- LiLuTl$_2$ in P4/mmm: DFT-r2SCAN density 10.74 g/cm³, energy above competing phases 34 meV/atom, cohesive energy 2.82 eV/atom, states at Fermi level 0.33 per eV per atom
- NiPtP$_4$ in P2$_1$/c: r²SCAN+rVV10 density 7.20 g/cm³, energy above competing phases 27 meV/atom, cohesive energy 4.80 eV/atom
- NbTc in Pm-3m: DFT-r2SCAN density 9.90 g/cm³, energy above competing phases -137 meV/atom, cohesive energy 6.77 eV/atom, states at Fermi level 0.27 per eV per atom
- CsBaP in P6$_3$/mmc: r²SCAN+rVV10 density 4.93 g/cm³, cohesive energy 3.06 eV/atom
- CaIn2P2 in P63/mmc: DFT-r2SCAN density 4.44 g/cm³, energy above competing phases -69 meV/atom, cohesive energy 3.51 eV/atom
- Ra$_3$Al$_2$Ge$_2$ in Immm: DFT-r2SCAN density 6.05 g/cm³, energy above competing phases -17 meV/atom, cohesive energy 3.21 eV/atom, states at Fermi level 0.39 per eV per atom
- MgPd2Cd in P4/mmm: DFT-r2SCAN density 8.92 g/cm³, energy above competing phases 9 meV/atom, cohesive energy 3.34 eV/atom, states at Fermi level 0.24 per eV per atom
- RbY$_2$CuS$_4$ in Cmcm: DFT-r2SCAN density 4.04 g/cm³, energy above competing phases -24 meV/atom, cohesive energy 5.01 eV/atom
- NaInTi$_2$O$_2$ in P$\bar{6}$m2: DFT-r2SCAN density 5.39 g/cm³, energy above competing phases 135 meV/atom, states at Fermi level 0.65 per eV per atom
- BiSbO$_3$ in C2: r²SCAN+rVV10 density 7.59 g/cm³, cohesive energy 4.16 eV/atom
- ordered In$_{0.5}$Al$_{0.5}$S in I4/mcm: r²SCAN+rVV10 density 3.76 g/cm³, energy above competing phases 80 meV/atom, cohesive energy 4.07 eV/atom
- ZrTiNi in Imma: DFT-r2SCAN density 6.66 g/cm³, energy above competing phases 57 meV/atom, cohesive energy 5.27 eV/atom, states at Fermi level 0.97 per eV per atom
- NaHg2O2Br in P6222: DFT-r2SCAN density 7.23 g/cm³, energy above competing phases -38 meV/atom, cohesive energy 2.41 eV/atom
- Be(OH)F in C2: DFT-r2SCAN density 2.03 g/cm³
- Tl$_2$BaW$_2$O$_8$ in R$\bar{3}$m: DFT-r2SCAN density 7.30 g/cm³, energy above competing phases 18 meV/atom, cohesive energy 5.71 eV/atom
- Sr$_2$CuNTe in P4/mmm: r²SCAN+rVV10 density 5.58 g/cm³, energy above competing phases 116 meV/atom, cohesive energy 4.11 eV/atom, states at Fermi level 0.02 per eV per atom